First-principles data

## Nb₁₂Al₃Sn intermetallic in Pmmm, orthorhombic
r²SCAN results
free-carrier plasma energy without interband screening: 3.10 eV
smallest principal Drude plasma energy ħω_p: 3.02 eV
lowest plasmon energy: 18.98 eV
plasmonic quality factor −ε_1/ε_2 at 633 nm: 0.01
solar absorptance at zero transmittance: 37 %
visible transmittance T_vis at a film thickness of 10 nm: 18 %

## SrMg2ZnIn in I4mm
r²SCAN results
ρλ along the worst axis: 11.9 ×10⁻¹⁶ Ω m²

## Mg₄Ni₂GaAl intermetallic in P6̄m2, hexagonal
r²SCAN results
volume-normalized absorption cross section of a small nanosphere in water (400–700 nm): 14 μm²/μm³
volume-normalized absorption cross section of a small nanosphere in water (700–1350 nm): 4.1 μm²/μm³

## iron gallium carbide (Fe₆Ga₂C) in P4/mmm, tetragonal
r²SCAN results
intraband plasma frequency: 2.74 eV
Fermi-surface rms average of v_F: 2.56 ×10⁵ m/s
resistivity–mean free path product (ρλ): 18.9 ×10⁻¹⁶ Ω m²
minimum plasma energy ħω_p: 1.85 eV
ω_p,max: 3.09 eV
ρλ product along the best axis: 15.9 ×10⁻¹⁶ Ω m²

## ZnNi2TeO6 in Pnnm
r2SCAN+U results
largest local spin moment inside an integration sphere: 1.69 μB
energy difference E_non-AM − E_AM between the most stable non-altermagnetic and altermagnetic orders: -7.0 meV per magnetic atom

## Sc₄NiPt₂Ag intermetallic in R3̄m, rhombohedral
r²SCAN results
avg. Bader charge (Sc): 1.61 e
avg. Bader charge (Ni): -1.16 e
avg. Bader charge (Pt): -2.16 e
avg. Bader charge (Ag): -0.97 e

## titanium platinum silicide (TiPtSi) in P2₁/m, monoclinic
r²SCAN results
Ti 3d orbital occupancy per atom: 2.9
band center ε_3d − E_F of occupied Ti states: -2.16 eV
Pt 5d orbital occupancy per atom: 8.9
band center ε_5d − E_F of occupied Pt states: -4.82 eV
Si 3p orbital occupancy per atom: 3.1
band center ε_3p − E_F of occupied Si states: -4.33 eV

## ordered GeTe₀.₂Se₀.₈ in C2/m, monoclinic
GW (G₀W₀@HSE06) results
calculated electronic band gap: 0.43 eV

## Zr₂AuAl₂ intermetallic in C2/m, monoclinic
r²SCAN results
C11: 231 GPa
C12: 99.8 GPa
C13: 74.5 GPa
C22: 179 GPa
C23: 99.4 GPa
C33: 187 GPa

## magnesium indium selenide (MgIn₅Se₈) in F4̄3m, cubic
r2SCAN+rVV10 results
free-carrier plasma energy without interband screening: 2.75 eV
lowest plasmon energy: 1.06 eV
width of the transparency window above the plasmon: 1.32 eV
solar absorptance at zero transmittance: 72 %
visible transmittance T_vis at a film thickness of 10 nm: 80 %
average interband contribution to Im(ε) in the 800–2500 nm range: 0.91

## BaPa4O10 in I4/mmm
r²SCAN results
L*: 38
CIE a*: 3
CIE 1976 b* coordinate: -10
chroma C*: 10

## RbAg3Br4 in I-42m
r2SCAN+rVV10 results
calculated electronic band gap: 1.15 eV